Computed values

Crystal  Space group  Case  Functional  Remark  Result
ZrSiO4  I41/amd  point defect Rh_Si  HSE  less sure for a partly filled d or f shell; the host's gap may be too narrow  (−1/−2) charge transition level above the VBM 4.06 eV; (−1/−2) charge transition level below the CBM 2.40 eV
interstitial B at the Σ5 (310)[001] symmetric tilt grain boundary in θ-CuAl2  -  solute concentration per unit boundary area: 1.1 nm⁻²  r²SCAN  not checked against measurements; may include another fault beside the boundary  E_seg at the most stable site vs. the same site type in bulk CuAl2 (negative if bound) -0.31 eV